{"formula": "glassy Si26La5.3Ba4.3O64.3", "xc": "r2SCAN+U with HSE06's shift", "remark": "a learned potential made the glass", "computed Tauc band gap [eV]": 6.577, "refractive index at a wavelength of 633 nm": 1.629}